Computed values

Task: estimate the r²SCAN on HSE06 geometries result for S on C's site next to interstitial H in C (space group Fd-3m) (charge 0, spin 1/2, about Cs symmetry, nucleus: C with 4 C at 1.52 to 1.60 Å, 2.77 Å from the atom with the most spin).
Answer: Voronoi spin population of the atom 0.011 electrons

Q: What does DD-PBE0 on HSE06 geometries give for substitutional nickel on the silicon site in zinc-blende SiGe (an ordered alloy, charge +1, spin 1/2, about C3v symmetry, nucleus: Ge with 4 Si at 2.40 Å, 6.04 Å from the atom with the most spin, mean of 3 alike) (remark: sensitive to the k-mesh)?
A: The Voronoi spin population of the atom is 0.023 electrons.